Simulation summary

formula; space group; case; functional; density of states N(E) averaged over approximately E_F ± 0.2 eV [states/eV per atom]; spin polarisation near the Fermi level [%]; largest local spin magnetic moment μ_spin [μ_B]
VTiCa2O6; P4/mmm; in the Sr2TiVO6 lattice; r2SCAN; 0.190; 99.71; 0.981